First-principles data

Crystal  Space group  Theory  Result
Ga1 La2 Zn2  C2/m, No. 12  r2SCAN  electric field gradient (EFG) V_zz at gallium nuclei 1.76 ×10²¹ V/m²; EFG asymmetry parameter η at the Ga site 0.22; magnitude of the Ga quadrupole coupling constant 7.28 MHz; frequency of the uppermost Ga NQR line 3.67 MHz
C2 Dy1 K1 O6  C2/c, No. 15  r2SCAN  C44 14.6 GPa; C55 27.6 GPa; C66 72.3 GPa; C15 6.2 GPa; C25 -7.4 GPa; C35 5.1 GPa
Nb2 O6 Sr1  P-31m, No. 162  r2SCAN  in-plane (ab) electron effective mass 3.9 m0; electron mass parallel to the c-axis 15 m0
Ag2V2O7  C2/m  r2SCAN  K_0 48 GPa
Pr2Sm2O4Se3  Amm2  r2SCAN  occupation n_4p per Se atom 4.5; occupied Se 4p band center relative to the valence band maximum -2.21 eV
Be2 O6 Pa1 Rb3  P-3m1, No. 164  r²SCAN shifted to the HSE06 gap  direct absorption onset at α = 1 μm⁻¹ 5.06 eV; calculated excess of the optical onset over the energy gap 0.81 eV; direct absorption onset at α = 10 μm⁻¹ 5.29 eV; α at 589 nm (direct transitions only) 0.00 per μm; ideal solar cell efficiency for a 0.5 μm thick absorber with direct absorption only 0.0 %
Au8InSb4  P-1  r2SCAN  cell volume per atom 22.4 Å^3/atom
La1 Sr4 Te8 Y3  R-3m, No. 166  r²SCAN+rVV10  N(E_F) including spin-orbit coupling 0.43 per eV per atom